Calculated properties

- silicon vacancy close to the Si(111)/SiO2 interface, Si side of interface 2, 3.8 Å in, site bound to 4 Si: DFT-r2SCAN (remark: one site in one model; one charge is only metastable; a nearby site is lower; a lower state of another sort isn't counted; includes a wider rearrangement of the stack; the defect moves or rebonds away from this site; the same calculation in HSE06 missed its lab check) (+1/0) charge transition level above the Si VBM -0.30 eV, (0/-1) charge transition level above the Si VBM 0.79 eV
- interstitial O atom near the interface of a HfSiO4 layer on Si(001), 0.8 Å into the Si from interface 2, the lower (001) face of Si against HfSiO4, bonded to 2 Si at charge 0, bonded to 1 Hf + 1 Si at charge -2: HISS (remark: one site in one model; one charge is only metastable; includes a wider rearrangement of the stack; the defect moves or rebonds away from this site; its depth differs with its charge; the same calculation in HSE06 missed its lab check) (0/-2) charge transition level above the Si VBM 1.50 eV